Computed values

| formula | symmetry | system | method | remark | result | experimental value |
|---|---|---|---|---|---|---|
| In2Al2S3Se | Pm | - | GGA-PBEsol | - | transverse speed of sound in a polycrystal 2.247 km/s; elastic Debye temperature 263.6 K | - |
| W2Se3Te | P3m1 | As substituting for Te, 1 in 4 | GGA-PBE | - | calculated widest gap near the Fermi level 0.703 eV; calculated gap between filled and empty levels 0.000 eV | - |
| Ga3Al2As3P2 | Cm | - | r²SCAN | doubtful: it includes the strain energy of another functional's geometry | energy of mixing from Ga3Al2P5 and Ga3Al2As5 in the Cm structure 9.084 meV/atom | - |
| TiNiSi₂ | P4/mmm, no. 123 | neutral V_Ni, periodic cell with 32 atoms | GGA-PBE | - | density of states within about 0.4 eV of the Fermi level 0.474 states/eV per atom | - |
| In2GaAs3 | I-4m2 | (100) surface, 8.4 Å film | GGA-PBE | - | ionization potential 4.84 eV | - |
| Sn2GeSi7C2 | Cm | - | PET-OMat-S (machine-learned potential) | doubtful: the cell and its end members may not have kept one structure | energy of mixing from Ge3Si7C2 and Sn3Si7C2 in the Cm structure 11.62 meV/atom | - |
| LuNi₂B₂C | I4/mmm, no. 139 | Cu_Ni, Cu doping level: 10% | GGA-PBEsol | doubtful: the average over energy may be far from the value at the Fermi level itself, and can even change the other way | density of states within about 0.4 eV of the Fermi level 0.419 states/eV per atom | - |
| C49 TiSi₂(001) surface | - | slab thickness = 7.1 Å | r²SCAN | doubtful: it includes the strain energy of another functional's geometry | surface energy 1.70 J/m2 | - |
| YZnAsO(100) surface | P4/nmm, no. 129 | slab thickness = 4.0 Å | DFT-LDA | - | electron affinity 3.52 eV | - |
| ordered GaP₀.₅As₀.₅(11-20) surface | P3m1, no. 156 | slab thickness = 5.9 Å | GGA-PBEsol | - | electron affinity 4.61 eV | - |
| PbSiGe2 | I-42d | - | r²SCAN | - | density of states within about 0.4 eV of the Fermi level 0.051 states/eV per atom | - |
| zinc-blende BP | F-43m | - | r2SCAN+D3(BJ) | - | calculated band gap 1.41 eV | band gap 2.0 eV (298 K) |
| Zn₂Cd₂TeSe₂S | P2, no. 3 | - | PET-OMAD-S (machine-learned potential) | - | bulk modulus 55 GPa | - |
| GaAlNP(11-20) surface | P3m1, no. 156 | slab thickness = 7.0 Å | HSEsol | - | calculated smallest direct gap 2.103 eV | - |
| TiTaC₂(11-20) surface | R-3m, no. 166 | slab thickness = 4.6 Å | GGA-PBE | doubtful: it includes the strain energy of another functional's geometry | surface energy 3.72 J/m2 | - |
| V₂MnFe | P4/mmm, no. 123 | - | MACE-MPA-0 (machine-learned potential) | - | volume 11.8 Å³/atom | - |